First-principles data

CCSD(T)//PBE0-D3(BJ) gives the gas-phase reaction SeEtCl → SeCl + Et a bond-breaking enthalpy at 298 K of 259.3 kJ/mol. ωB97M(2)//PBE0-D3(BJ) gives the gas-phase reaction Ir(MeCp)(chd) → Ir(MeCp) + chd (chd: 1,3-cyclohexadiene) (remark: not checked against measurements) a bond-breaking enthalpy at 298 K of 500.8 kJ/mol.